According to PBEsol on HSE06 geometries, the Ta$_{Hf}$-V$_{O}$ associate in ZrHfO$_4$ [Pc, No. 7] (polar orthorhombic phase, Hf and Zr in alternate (001) planes, charge 0, spin 1/2, on the O site with 2 Hf and 2 Zr at a mean 2.19 Å, about C1 symmetry, nucleus: Zr with 6 O at 2.07 to 2.36 Å, 3.27 Å from the atom with the most spin) (remark: hardly checked against measurements for such a metal; the isotropic part lacks core polarization) has an axial hyperfine parameter b of ⁹¹Zr (defined by A∥ = a + 2b) of -3.27 MHz.